First-principles data

V3Zn2N(001) (space group P4_132, no. 213) (d_slab = 6.5 Å) was studied in HISS, where its calculated band gap equals 0.00 eV. Neutral V_P (site 6 of 7) in Ga4B3P7 (space group Cm, no. 8) (42-atom supercell) was studied in DFT (r2SCAN), where its max. displacement of host atoms equals 0.392 Å.